* AgCuLi2O4 (#25): optB88-vdW+U density of states within about 0.4 eV of the Fermi level 0.405 states/eV per atom
* CuIrBa (#12), calcium on the barium site (CaBa), 1 in 12: r2SCAN density of states within about 0.4 eV of the Fermi level 0.448 states/eV per atom
* NbRu2Cu (P4/mmm), Au substituting for Ru, 1 in 16: r2SCAN density of states within about 0.4 eV of the Fermi level 0.786 states/eV per atom
* Ti2Te3 (#148), arsenic on the tellurium site (AsTe), 1 in 18: r2SCAN density of states within about 0.4 eV of the Fermi level 0.704 states/eV per atom